Simulation summary

formula & symmetry & theory & result \\
\hline
ZrNi₅Al₄ & P4/mmm, #123 & DFT (r2SCAN) & width of hyperbolic range 0.00 eV; mean interband ε2 from 800 to 2500 nm 18 \\
K₄NpPu₃O₁₂ & C2/m, #12 & DFT (r2SCAN) & energy above hull 32 meV/atom; cohesive energy 5.44 eV/atom; density 7.02 g/cm³; formation energy with spin-orbit coupling -2.918 eV/atom \\
SrAgZn₂ & Pmn2₁, #31 & DFT (r2SCAN) & absorption of a small sphere in water (400 to 700 nm) 28 μm²/μm³; absorption of a small sphere in water (700 to 1350 nm) 3.1 μm²/μm³ \\
Ca₃Pt₂Ge₃ & Cmcm, #63 & DFT (r2SCAN) & states at the Fermi level 0.46 per eV per atom \\